DFT results

* sublimation Zr2(C6H18N4Si)2(NMe2)4(s) → Zr2(C6H18N4Si)2(NMe2)4(g) (C6H18N4Si has SMILES CN(C)[Si]([N-2])(N(C)C)N(C)C), molecular crystal, space group C2/c, 2 formula units per primitive cell: r²SCAN+rVV10//rev-vdW-DF2 (remark: the same calculation in rev-vdW-DF2 missed its lab check on differences between like compounds) vibrationless sublimation energy Δ_subE at 0 K 183.8 kJ/mol, enthalpy of sublimation at 298 K 181.4 kJ/mol
* bare C54-phase TiSi2(001), surface Ti atom (bonded to H and 8 Si; 0.1 Å below the adsorbate-free surface's top heavy atom) beside intact adsorbed acetone, coverage 0.64 per nm²: r²SCAN ΔSCF on r²SCAN+rVV10 geometries (remark: its lab check passed, but had no case like this; the thin slab distorts; the surface is metastable, as it has a lower form) Ti 2p3/2 binding energy shift relative to the substrate peak 0.34 eV, initial-state contribution to the Ti 2p3/2 core-level shift relative to the substrate peak 0.68 eV, Ti 2p3/2 core-level shift from the substrate line (final-state part only) -0.34 eV
* bixbyite indium oxide in #206, nearest-neighbor N_{O}–N_{O} pair, charge +1, spin 1/2, about C2 symmetry: DD-PBE0 on HSE06 geometries total spin population on the In atoms 0.03 electrons, total spin population on the N atoms 0.88 electrons, total spin population on the O atoms 0.09 electrons
* amorphous multicomponent oxide with In, Ga and Zn cations in a mole ratio of 4:2:3, Ga atom (bonded to 4 O; 3.74 Å from the defect) at an O vacancy (charge +2; the missing O was bonded to 1 In, 1 Ga and 1 Zn; nearest metals Zn at 2.0 Å, Ga at 2.5 Å, In at 2.5 Å, Zn at 3.2 Å and Ga at 3.6 Å): LAK on r²SCAN geometries (remark: such values missed their lab check; a learned potential made the glass) C_Q (e²qQ/h) of ⁷¹Ga -10.9 MHz